crystal  space group  method  formation energy per atom [eV/atom]
orthorhombic Fe$_{5}$Ga$_{3}$  Cmmm  HSE06  -0.14
orthorhombic ordered Ge$_{0.5}$Si$_{0.5}$O$_{2}$  Pmmm  SevenNet-0 (machine-learned potential)  -2.10